We ran ωB97X-D3(BJ) on the addition reaction MoO<sub>2</sub>Cl<sub>2</sub> + BCl<sub>3</sub> → MoO(BCl<sub>2</sub>O)Cl<sub>3</sub> in the gas phase and found that its Hirshfeld charge on the Mo in the product is 0.88 e and its Hirshfeld charge on the B in the product is 0.20 e.

When the gas-phase reaction MoO2Br2 + B(OH)(OSiH3)2 → MoO(OB(OSiH3)2)(OH)Br2 (second reactant: a molecular model of boron's hydroxyl; surface modeled: silica) is calculated with ωB97X-D3(BJ), the Hirshfeld charge on the Mo in the product is 0.89 e.

When the addition reaction MoO<sub>2</sub>Br<sub>2</sub> + BCl<sub>3</sub> → MoO(BCl<sub>2</sub>O)Br<sub>2</sub>Cl in the gas phase is calculated with ωB97X-D3(BJ), the Hirshfeld charge on the Mo in the product is 0.83 e and the Hirshfeld charge on the B in the product is 0.20 e.

We ran ωB97X-D3(BJ) on the addition reaction MoO<sub>2</sub>Cl<sub>2</sub> + HCHO → Mo(HCOO)(OH)Cl<sub>2</sub> in the gas phase and found that its Hirshfeld charge on the Mo in the product is 0.73 e and its Hirshfeld charge on the C in the product is 0.20 e.